{"compound": "ZrO2 (polar orthorhombic, Pca2_1) co-doped with Gd on 6.25% and Sc on 6.25% of cation sites, with charge-compensating vacancies on 3.12% of the O sublattice", "system": "stress-free, one Zr28Gd2Sc2O62 SQS, most favourable unconstrained ferroelectric reversal path identified in a cell of 32 f.u.", "method": "r2SCAN meta-GGA", "remark": "not checked against measurements; a more distorted form of the stress-free polar phase is lower", "switching barrier [meV per formula unit]": 17.7}
{"compound": "W native oxide, modeled as a-WO3 with 4.1 OH/nm²", "system": "reaction Hf(OtBu)4 → Hf(OtBu)3* + OtBu* (Hf(OtBu)4 = tetrakis(tert-butoxo)hafnium), in-plane cell area 1.46 nm²", "method": "r2SCAN+rVV10", "remark": "one patch of a glass that a learned potential made", "Hf-O distance at the transition state (a bond that the reaction forms) [Å]": 2.02, "O-W distance at the transition state (a bond that the reaction forms) [Å]": 1.93, "Hf-O distance at the transition state (a bond that the reaction breaks) [Å]": 2.72, "lower bound on the transition state's imaginary frequency [cm-1]": 29}
{"compound": "model 2 of the SiO2/Si(001) interface", "system": "Si dangling bond (backed by three Si, a model of the Pb1 centre) near the interface, 1.1 Å into the Si from interface 2, total charge 0, reaction: Si-H → H in one of that atom's back bonds", "method": "RPBE", "remark": "one path at one site in one model; the bonds that change differ from those named; an end point may not be fully relaxed; the path dips below its end; the same calculation in HSE06 missed its lab check", "reaction energy (final less initial state) [eV]": 1.41}
{"compound": "YNiGa2", "space_group": "Cmcm, #63", "system": "r2SCAN-optimized geometry with lattice parameters a < c < b", "method": "r2SCAN + Boltzmann transport with a constant mean free path", "remark": "not checked against measurements", "transverse orbital magnetoresistance Δρ/ρ (averaged over three axes, with field times mean free path at 100 T nm) [%]": 0.99, "transverse orbital magnetoresistance Δρ/ρ (averaged over three axes, with field times mean free path at 1000 T nm) [%]": 24, "longitudinal orbital magnetoresistance Δρ/ρ (averaged over three axes, with field times mean free path at 100 T nm) [%]": 0.24, "longitudinal orbital magnetoresistance Δρ/ρ (averaged over three axes, with field times mean free path at 1000 T nm) [%]": 6.7}